Computed values

Q: What does r2SCAN+rVV10 give for a bilayer of α-In2Se3-type Al2Te3 (fourfold side down) in AbBcA BcCaB stacking (site order: bottom to top, uppercase = anion) (remark: not checked against measurements; rough, as the gap is nearly or fully closed)?
A: The calculated Eg is 0.06 eV.